First-principles data

* Ti(SO4)2 (C2/m): r²SCAN+rVV10 shortest S–O bond length 1.42 angstrom, shortest Ti–O bond length 1.95 angstrom
* Fe2Ni9Sn (P4/mmm): DFT (r2SCAN) shortest Fe–Ni bond length 2.46 angstrom, minimum Ni–Ni interatomic distance 2.46 angstrom, shortest Ni–Sn bond length 2.54 angstrom
* TlBeB3O6 (Pna21): DFT (r2SCAN) shortest B–O bond length 1.33 angstrom, shortest Be–O bond length 1.60 angstrom, shortest Tl–O bond length 2.62 angstrom
* Cs3TlU2Se6 (C2/m): r²SCAN+rVV10 shortest U–Se bond length 2.68 angstrom, shortest Tl–Se bond length 3.22 angstrom, shortest Cs–Se bond length 3.46 angstrom
* Cs2Sr2SbP (P4mm): r²SCAN+rVV10 shortest Sr–P bond length 3.07 angstrom, shortest Sr–Sb bond length 3.29 angstrom, shortest Cs–Sb bond length 3.67 angstrom, shortest Cs–P bond length 3.71 angstrom
* K3MgIn3Cl8 (R-3m): r²SCAN+rVV10 shortest Mg–Cl bond length 2.55 angstrom, shortest K–Cl bond length 3.05 angstrom, shortest In–Cl bond length 3.15 angstrom
* RbAlTi2O6 (C2/c): DFT (r2SCAN) shortest Al–O bond length 1.75 angstrom, shortest Ti–O bond length 1.79 angstrom, shortest Rb–O bond length 2.84 angstrom
* AgV4Te8 (R-3m): r²SCAN+rVV10 shortest V–Te bond length 2.71 angstrom, shortest Ag–Te bond length 2.91 angstrom
* BaSrMgPd (R3m): r²SCAN+rVV10 shortest Mg–Pd bond length 2.65 angstrom, shortest Sr–Mg bond length 3.39 angstrom, shortest Ba–Pd bond length 3.51 angstrom
* YInSnBr6 (P312): r²SCAN+rVV10 shortest Y–Br bond length 2.80 angstrom, shortest Sn–Br bond length 2.96 angstrom, shortest In–Br bond length 3.24 angstrom
* KMgIrH6 (P312): DFT (r2SCAN) shortest Ir–H bond length 1.66 angstrom, shortest Mg–H bond length 2.04 angstrom, shortest K–H bond length 2.55 angstrom
* Y2Pd2Sn (Immm): DFT (r2SCAN) minimum Pd–Pd interatomic distance 2.65 angstrom, shortest Pd–Sn bond length 2.79 angstrom, shortest Y–Pd bond length 2.92 angstrom
* LaYbOs2Si2 (P4mm): DFT (r2SCAN) shortest Os–Si bond length 2.42 angstrom, shortest Yb–Os bond length 2.98 angstrom, shortest La–Os bond length 3.12 angstrom
* ZrCrAl (Amm2): DFT (r2SCAN) minimum Cr–Cr interatomic distance 2.53 angstrom, shortest Cr–Al bond length 2.57 angstrom, shortest Zr–Cr bond length 3.01 angstrom
* Li2CdPb (Fm-3m): DFT (r2SCAN) shortest Li–Cd bond length 2.94 angstrom, shortest Li–Pb bond length 2.94 angstrom
* LaRhIrSnP (P4/nmm): DFT (r2SCAN) shortest Rh–P bond length 2.29 angstrom, shortest Ir–P bond length 2.47 angstrom, shortest Rh–Sn bond length 2.79 angstrom, shortest La–Rh bond length 3.11 angstrom